DFT results

SnAs2Se2Te2 [I-4m2, no. 119] was studied in DFT-PBEsol (remark: doubtful), where its average DOS within approximately ±0.2 eV of the Fermi level equals 0.352 states/eV per atom. WIr2 [C2/m, no. 12] was studied in BEEF-vdW, where its average DOS within approximately ±0.2 eV of the Fermi level equals 0.882 states/eV per atom. Within vdW-DF, CoCuSn2 [P-3m1, no. 164] is found to have an average DOS within approximately ±0.2 eV of the Fermi level of 0.765 states/eV per atom and an average Fermi velocity of 4.806 10⁵ m/s. Zr2Ti4GeAs2 [Amm2, no. 38] (+3% biaxial strain in the (001) plane) was studied in DFT-r2SCAN (remark: doubtful: the average over energy may be far from the value at the Fermi level itself, and can even change the other way), where its average DOS within approximately ±0.2 eV of the Fermi level equals 0.402 states/eV per atom. Within optB88-vdW, NiFe2TiO6 [R3, no. 146] is found to have an average DOS within approximately ±0.2 eV of the Fermi level of 0.514 states/eV per atom, a spin polarization ratio near the Fermi energy of -95.68 % and a maximum spin magnetic moment on a single atom of 3.655 Bohr magnetons. NbCu2 [Immm] was studied in MS-PBEl, where its average DOS within approximately ±0.2 eV of the Fermi level equals 0.449 states/eV per atom and its average Fermi velocity equals 4.262 10⁵ m/s. Within DFT-HSE06, La2InO2 [I4/mmm, no. 139] (+1.6% biaxial strain in the (001) plane, other dimensions held) is found to have an average DOS within approximately ±0.2 eV of the Fermi level of 0.548 states/eV per atom, an E(ε) − E(0) of 5.386 meV/atom and an average in-plane stress (σxx + σyy)/2 (tensile > 0) of 2.085 GPa. FeCoPt4Ni4 [P4mm, no. 99] was studied in DFT-r2SCAN, where its average DOS within approximately ±0.2 eV of the Fermi level equals 0.840 states/eV per atom, its spin polarization ratio near the Fermi energy equals -62.06 % and its maximum spin magnetic moment on a single atom equals 3.178 Bohr magnetons. Pt7In3 [C2/m, no. 12] was studied in DFT-r2SCAN, where its average DOS within approximately ±0.2 eV of the Fermi level equals 0.518 states/eV per atom. Within DFT-HSE06, Hf2Se3 [C2/m, no. 12] is found to have an average DOS within approximately ±0.2 eV of the Fermi level of 0.359 states/eV per atom. Within SOGGA, Zr2AgAuZn4 [Amm2, no. 38] is found to have an average DOS within approximately ±0.2 eV of the Fermi level of 0.467 states/eV per atom. NiAg4 [Immm, no. 71] was studied in optB86b-vdW, where its average DOS within approximately ±0.2 eV of the Fermi level equals 0.520 states/eV per atom. Within DFT-HSE06, ScZr5 [Cm, no. 8] is found to have an average DOS within approximately ±0.2 eV of the Fermi level of 0.520 states/eV per atom. Mg2NiLi [Fm-3m] was studied in DFT-r2SCAN, where its average DOS within approximately ±0.2 eV of the Fermi level equals 0.460 states/eV per atom, its average Fermi velocity equals 6.812 10⁵ m/s, its Hill shear modulus equals 33.26 GPa, its VRH-averaged elastic modulus E equals 83.60 GPa, its second-order elastic constant C11 equals 85.40 GPa and its second-order elastic constant C12 equals 43.25 GPa. Within DFT (LDA), TaMoSSe3 [P3m1, no. 156] is found to have an average DOS within approximately ±0.2 eV of the Fermi level of 0.485 states/eV per atom. Within SCAN, C3Si7 [Cm, no. 8] is found to have an average DOS within approximately ±0.2 eV of the Fermi level of 0.097 states/eV per atom. LaO2 [P42/mnm, no. 136] was studied in PBEsol+D3(BJ) (remark: doubtful: a missing or small moment may come from starting with too little spin, or none), where its average DOS within approximately ±0.2 eV of the Fermi level equals 0.312 states/eV per atom. Within AM05, La2Fe2O3S2 [I4/mmm] (no spin) is found to have an average DOS within approximately ±0.2 eV of the Fermi level of 1.080 states/eV per atom. cubic SrNbO3 (+2% biaxial strain in the (001) plane) was studied in TPSS, where its average DOS within approximately ±0.2 eV of the Fermi level equals 0.251 states/eV per atom. B4P3Bi [Amm2] was studied in DFT-PBEsol, where its average DOS within approximately ±0.2 eV of the Fermi level equals 0.030 states/eV per atom, its Hill shear modulus equals 113.5 GPa, its VRH-averaged elastic modulus E equals 267.5 GPa, its VRH Poisson's ratio equals 0.179, its longitudinal wave speed cL in a polycrystal equals 7.386 km s⁻¹ and its transverse sound velocity vt of the polycrystalline aggregate equals 4.620 km s⁻¹. Within DFT-r2SCAN, Mn2CuSnS4 [I-42m, no. 121] is found to have an average DOS within approximately ±0.2 eV of the Fermi level of 0.447 states/eV per atom and a maximum spin magnetic moment on a single atom of 4.078 Bohr magnetons. Nb3SeS [Cmcm, no. 63] was studied in r2SCAN+D3(BJ) (remark: doubtful), where its average DOS within approximately ±0.2 eV of the Fermi level equals 0.486 states/eV per atom. In the lab, unstrained Fe3Al (D03, Fm-3m) shows an ordered moment of 1.46 μB (for Fe, 298 K, A site, neutron diffraction). Within DFT-PBEsol, triiron aluminide (Fe3Al) [I4/mmm, no. 139] (-3% biaxial strain in the (001) plane, other dimensions held) is found to have an average DOS within approximately ±0.2 eV of the Fermi level of 1.115 states/eV per atom, a spin polarization ratio near the Fermi energy of 0.51 %, a maximum spin magnetic moment on a single atom of 2.154 Bohr magnetons and an average in-plane stress (σxx + σyy)/2 (tensile > 0) of -10.86 GPa. Within rSCAN, CsTaCl3 [P63/mmc] (remark: doubtful: the k-mesh, or the interpolation on it, may be too coarse) is found to have an average DOS within approximately ±0.2 eV of the Fermi level of 0.044 states/eV per atom.